Simulation summary

[PBEsol] Ag2SiSeTe2 in Cmc2_1, no. 36 (remark: without LO-TO splitting): highest-frequency Γ mode without LO–TO splitting = 368 cm-1
[PBEsol] Al2Cu2Pt in P3m1, no. 156 (remark: without LO-TO splitting): highest-frequency Γ mode without LO–TO splitting = 364 cm-1
[PET-OMat-S (machine-learned potential)] Ni3Sb in I4/mmm, no. 139 (remark: without LO-TO splitting): highest-frequency Γ mode without LO–TO splitting = 244 cm-1
[PBEsol] CdMgSSe in P4/mmm, no. 123 (remark: without LO-TO splitting): highest-frequency Γ mode without LO–TO splitting = 228 cm-1
[PET-MAD-S 1.6 (machine-learned potential)] AlY3Se2 in Immm, no. 71 (remark: without LO-TO splitting): highest-frequency Γ mode without LO–TO splitting = 309 cm-1
[SevenNet-l3i5 (machine-learned potential)] Sn2Se3 in Pnma, no. 62 (remark: without LO-TO splitting): highest-frequency Γ mode without LO–TO splitting = 201 cm-1
[PET-OMAD-S (machine-learned potential)] Ba2TaAs3 in Cmcm (remark: doubtful: it relaxed to a cell whose proportions differ from the given one's by over 8%; without LO-TO splitting): highest-frequency Γ mode without LO–TO splitting = 256 cm-1
[PET-OMat-S (machine-learned potential)] Ag2SrGeSi in I4mm, no. 107 (remark: without LO-TO splitting): highest-frequency Γ mode without LO–TO splitting = 320 cm-1
[PET-MAD-S 1.6 (machine-learned potential)] Cu3Ca2 in P-3m1, no. 164 (remark: without LO-TO splitting): highest-frequency Γ mode without LO–TO splitting = 239 cm-1
[PBEsol] TiLaSb2 in P4/nmm, no. 129 (remark: without LO-TO splitting): highest-frequency Γ mode without LO–TO splitting = 245 cm-1
[PBEsol] NbNiAl2 in P4/mmm (remark: without LO-TO splitting): highest-frequency Γ mode without LO–TO splitting = 356 cm-1
[rVV10] PdNbTe2 in P2_1/c, no. 14 (remark: without LO-TO splitting): highest-frequency Γ mode without LO–TO splitting = 219 cm-1
[MACE-MPA-0 (machine-learned potential)] AgSr5O6 in C2/m, no. 12 (remark: without LO-TO splitting): highest-frequency Γ mode without LO–TO splitting = 402 cm-1
[MACE-MPA-0 (machine-learned potential)] Zn3S2Te in P6_3mc, no. 186 (remark: without LO-TO splitting): highest-frequency Γ mode without LO–TO splitting = 301 cm-1
[PBEsol] AuLa4Br5 in C2/m, no. 12 (remark: without LO-TO splitting): highest-frequency Γ mode without LO–TO splitting = 162 cm-1
[MACE-MPA-0 (machine-learned potential)] TiHfSi in Pnma, no. 62 (remark: without LO-TO splitting): highest-frequency Γ mode without LO–TO splitting = 343 cm-1